transition-state theory with Eckart tunneling on PW6B95-D3(BJ)//ωB97X-D3(BJ) gives the protonolysis reaction PtF6(g) + CH3CH2OH(g) → Pt(CH3CH2O)F5(g) + HF(g) (remark: the same calculation in ωB97M-V missed its lab check on rates; in ωB97M-V at 300 °C it's limited by collisions, so only an upper bound; overstated, as the saddle lies below the reactants; strong spin-orbit coupling is left out) a log10 k at 100 °C (high-pressure limit, k in cm³ molecule⁻¹ s⁻¹) of -9.5, a log10 k at 200 °C (high-pressure limit, k in cm³ molecule⁻¹ s⁻¹) of -9.4, a log10 k at 300 °C (high-pressure limit, k in cm³ molecule⁻¹ s⁻¹) of -9.4 and a log10 k at 400 °C (high-pressure limit, k in cm³ molecule⁻¹ s⁻¹) of -9.5.
transition-state theory with Eckart tunneling on PW6B95-D3(BJ)//ωB97X-D3(BJ) predicts that the gas-phase protolysis SiH2Cl2 + CH3C(O)OH → SiH2ClOC(CH3)(O) + HCl (remark: the same calculation in ωB97M-V missed its lab check on rates) has a log10 k at 100 °C (high-pressure limit, k in cm³ molecule⁻¹ s⁻¹) of -22.2, a log10 k at 200 °C (high-pressure limit, k in cm³ molecule⁻¹ s⁻¹) of -20.7, a log10 k at 300 °C (high-pressure limit, k in cm³ molecule⁻¹ s⁻¹) of -19.7 and a log10 k at 400 °C (high-pressure limit, k in cm³ molecule⁻¹ s⁻¹) of -19.0.
transition-state theory with Eckart tunneling on PW6B95-D3(BJ)//ωB97X-D3(BJ) gives the bimolecular gas-phase insertion step SiHCl + GeCl4 → GeCl3SiHCl2 (remark: the same calculation in ωB97M-V missed its lab check on rates; may be far slower at low pressure) a log10 k at 100 °C (high-pressure limit, k in cm³ molecule⁻¹ s⁻¹) of -13.5, a log10 k at 200 °C (high-pressure limit, k in cm³ molecule⁻¹ s⁻¹) of -13.7, a log10 k at 300 °C (high-pressure limit, k in cm³ molecule⁻¹ s⁻¹) of -13.7 and a log10 k at 400 °C (high-pressure limit, k in cm³ molecule⁻¹ s⁻¹) of -13.7.
transition-state theory with Eckart tunneling on PW6B95-D3(BJ)//ωB97X-D3(BJ) gives the protonolysis reaction SiF2(CH3)2(g) + HF(g) → SiF3CH3(g) + CH4(g) (remark: the same calculation in ωB97M-V missed its lab check on rates) a log10 k at 100 °C (high-pressure limit, k in cm³ molecule⁻¹ s⁻¹) of -31.8, a log10 k at 200 °C (high-pressure limit, k in cm³ molecule⁻¹ s⁻¹) of -27.9, a log10 k at 300 °C (high-pressure limit, k in cm³ molecule⁻¹ s⁻¹) of -25.4 and a log10 k at 400 °C (high-pressure limit, k in cm³ molecule⁻¹ s⁻¹) of -23.5.